{"formula": "single O atom inserted into amorphous Ti37Al27C36", "case": "in one cell, at the highest saddle of the easiest endless path, with nearby atoms Al 1.75, Al 1.79, Ti 1.98 Å away", "xc": "r2SCAN meta-GGA", "remark": "a learned potential made the glass", "imaginary vibrational frequency of O in the fixed host (lowest of three modes) [cm⁻¹]": 85, "vibrational frequency of O in the fixed host (middle of three modes) [cm⁻¹]": 420, "vibrational frequency of O in the fixed host (highest of three modes) [cm⁻¹]": 722}
{"formula": "monoclinic IGZO", "sg": "P2/m, no. 10", "case": "Hg_Ga center, Ga and Zn ordered in rows, charge -1, atom: O with 1 Ga at 1.83 Å, 2 Zn at 1.92 to 2.12 Å and 1 Hg at 2.27 Å, 2.3 Å from the defect", "xc": "r2SCAN meta-GGA", "Bader charge of O (ground state) [e]": -1.24, "change in the Bader charge of O (from the perfect crystal) [e]": 0.06}
{"formula": "amorphous GeSe2 with one added Cu atom", "case": "q = +1, mean over supercells", "xc": "r2SCAN meta-GGA", "remark": "not checked against measurements; a learned potential made the glass; the guest binds to a flaw of the glass in some cells", "barrier to migrate 10 Å from its lowest site [eV]": 0.88}
{"formula": "polar orthorhombic (Pca21) ZrO2 with La on 6.25% of the cation sites and Nb on 6.25% of the cation sites", "case": "σ = 0, Zr28La2Nb2O64 SQS (one configuration), lowest path found for P reversal of 32 f.u., no constraint on the path", "xc": "r2SCAN meta-GGA", "remark": "not checked against measurements; its saddle is one of uniform reversal", "switching barrier [meV per formula unit]": 17.2}
{"formula": "diamond cubic silicon", "case": "(C_Si + Au_Si) complex, charge -1, spin 1, about C3v symmetry, nucleus: Si with 4 Si at 2.36 to 2.37 Å, 5.97 Å from the atom with the most spin, mean of 6 alike", "xc": "HSE06 hybrid DFT", "net spin on the atom (in its Voronoi cell) [electrons]": 0.034, "net s spin on the atom (in its PAW sphere) [electrons]": 0.003, "net p spin on the atom (in its PAW sphere) [electrons]": 0.013, "net d spin on the atom (in its PAW sphere) [electrons]": 0.001}
{"formula": "gaseous WCl5(NHMe)⁻", "case": "doublet, anion of: pentachloro(methylamido)tungsten", "xc": "ωB97X-D3(BJ)", "zero-point energy [eV]": 1.658}
{"formula": "aqueous cleavage of the Si-O bond of Si(OH)3-OB(OH)3⁻ (a cluster model of borosilicate glass) by HF with H3O⁺", "case": "associative route in 1 M pre-associated etchant with 3 extra explicit solvent waters", "xc": "ωB97M-V/SMD//B3LYP-D4", "remark": "this method missed its lab check; the change with temperature is unreliable", "Gibbs energy barrier at 80 °C (largest rise from the reactants or any minimum reached first) [kJ/mol]": 51.3, "log10 of the Eyring rate per bond in s⁻¹ (80 °C, 1 mol/L of preassociated etchant)": 5.3}
{"formula": "the reaction CoF* → Co* + F* on Co/Si-terminated CoSi(100)", "xc": "optB88-vdW//rev-vdW-DF2", "remark": "this method puts whole depositions too far uphill", "reaction energy (each species adsorbed separately) [eV]": -0.01}